- ordered InTe0.25Se0.25S0.5, ultrathin sheet, ΔL/L0 = +2% along the in-plane direction orthogonal to a shortest lattice vector, other dimensions clamped: r²SCAN hole effective mass (harmonic mean over directions) 0.303 m_0, energy relative to the unstrained structure 2.363 meV per atom, σ2D (uniaxial, tensile positive) 1.087 N/m
- BiScSe2Te (R3m, rhombohedral): PBE+D3(BJ) hole effective mass (harmonic mean over directions) 0.986 m_0, G_VRH 21.26 GPa, aggregate Young's modulus Y (VRH) 53.32 GPa, C11 80.06 GPa, C12 24.75 GPa
- Li2TaAsO6 (R3): GGA-PBE hole effective mass (harmonic mean over directions) 2.278 m_0
- ordered GaP0.5As0.5 (P3m1, trigonal): LDA hole effective mass (harmonic mean over directions) 0.178 m_0
- copper tungsten sulfide, ultrathin sheet, uniaxially strained in-plane by +1%, normal to a shortest lattice vector: GGA-PBEsol hole effective mass (harmonic mean over directions) 0.550 m_0, energy relative to the unstrained structure 0.652 meV per atom, σ2D (uniaxial, tensile positive) 0.576 N/m
- K3Nb2O9Sb (P4/mmm, tetragonal): GGA-PBE hole effective mass (harmonic mean over directions) 1.473 m_0
- ordered Na0.5Li0.5BiO3 (R3, rhombohedral): GGA-PBEsol (remark: doubtful) hole effective mass (harmonic mean over directions) 4.707 m_0
- 4H-silicon carbide (P63mc, hexagonal), +2% (0001) biaxial strain, out-of-plane dimension fixed: WC hole effective mass (harmonic mean over directions) 0.506 m_0; vs expt.: unstrained SiC (4H, P63mc): hole mass 1 m_e (density-of-states)
- CuPF4 (R-3m): r²SCAN (remark: doubtful) hole effective mass (harmonic mean over directions) 2.300 m_0
- ordered MoSe0.5S1.5, ultrathin sheet, in-plane strain: -0.8%, biaxial: GGA-PBE hole effective mass (harmonic mean over directions) 0.609 m_0, energy relative to the unstrained structure 2.119 meV per atom, mean normal membrane stress (tension positive) -1.286 N/m
- Ge3Si3N8 (Pm), -0.5% biaxial strain in the (100) plane: LDA hole effective mass (harmonic mean over directions) 1.290 m_0
- B2LaO6Sc (R-3, rhombohedral): SCAN hole effective mass (harmonic mean over directions) 1.881 m_0
- ordered Hf0.5Ti0.5O2 (P21, monoclinic): GGA-PBE (remark: doubtful) hole effective mass (harmonic mean over directions) 3.182 m_0
- ordered AlP0.75As0.25 (Pm, monoclinic), -0.75% (100) biaxial strain: GGA-PBEsol hole effective mass (harmonic mean over directions) 0.444 m_0, energy relative to the unstrained structure 1.255 meV per atom, mean biaxial stress (tension positive) -1.231 GPa
- ordered PbZr0.5Hf0.5O3 (P4mm, tetragonal): PBEsol+U hole effective mass (harmonic mean over directions) 0.614 m_0
- HfZr3O8 (Amm2), +1% biaxial strain in the (010) plane, other dimensions held: rSCAN (remark: doubtful) hole effective mass (harmonic mean over directions) 1.542 m_0
- Al3As2Ga3Sb4 (Cm, monoclinic), -2.4% (100) biaxial strain, out-of-plane dimension fixed: r²SCAN hole effective mass (harmonic mean over directions) 0.213 m_0, energy relative to the unstrained structure 15.53 meV per atom, mean biaxial stress (tension positive) -4.004 GPa
- LaNaO6Zr2 (I-42m, tetragonal): RPBE hole effective mass (harmonic mean over directions) 1.281 m_0
- Al2HfO6Pb (P4/mmm, tetragonal), P = 4 GPa: RPBE (remark: doubtful) hole effective mass (harmonic mean over directions) 2.301 m_0
- As3CsHgO6 (R3, rhombohedral), -1% (0001) biaxial strain: GGA-PBEsol hole effective mass (harmonic mean over directions) 0.926 m_0, energy relative to the unstrained structure 0.916 meV per atom, mean biaxial stress (tension positive) -0.527 GPa
- LuO7ScSi2 (C2, monoclinic): GGA-PBE hole effective mass (harmonic mean over directions) 2.774 m_0
- O6Sc2SiZn (I4/m, tetragonal): GLLB-SC (remark: doubtful) hole effective mass (harmonic mean over directions) 1.289 m_0
- YIn2GaO6 (R3), +1% uniaxial strain along [1-100]: GGA-PBE (remark: doubtful) hole effective mass (harmonic mean over directions) 1.859 m_0
- Al3As2Sb (Cm, monoclinic), +3% (001) biaxial strain: r²SCAN hole effective mass (harmonic mean over directions) 0.253 m_0, energy relative to the unstrained structure 16.64 meV per atom, mean biaxial stress (tension positive) 3.463 GPa
- magnesium sulfide (P63mc, hexagonal), -2.25% (11-20) biaxial strain: AM05 hole effective mass (harmonic mean over directions) 0.687 m_0
- Cd3SSe2 (R3), +3% biaxial strain in the (0001) plane, other dimensions held: GGA-PBEsol hole effective mass (harmonic mean over directions) 0.176 m_0, energy relative to the unstrained structure 16.22 meV per atom, mean biaxial stress (tension positive) 3.263 GPa
- B1 calcium sulfide: GGA-PBE hole effective mass (harmonic mean over directions) 0.506 m_0
- Hf2KLaO6 (Amm2, orthorhombic): PBE+U hole effective mass (harmonic mean over directions) 1.335 m_0
- InGa3P3As (Cm), -2% biaxial strain in the (001) plane: GGA-PBEsol hole effective mass (harmonic mean over directions) 0.165 m_0, energy relative to the unstrained structure 8.069 meV per atom, mean biaxial stress (tension positive) -2.913 GPa
- Sc4Ga3BN8 (Pm), at 1.5 GPa: GLLB-SC hole effective mass (harmonic mean over directions) 1.250 m_0
- ordered Cd0.5Zn0.5Ge2O5 (Amm2, orthorhombic), -2.4% (001) biaxial strain: GGA-PBEsol (remark: doubtful) hole effective mass (harmonic mean over directions) 1.265 m_0, energy relative to the unstrained structure 7.837 meV per atom
- ordered Mg0.25Zn0.75O (P3m1, trigonal), -0.8% (0001) biaxial strain: WC hole effective mass (harmonic mean over directions) 0.630 m_0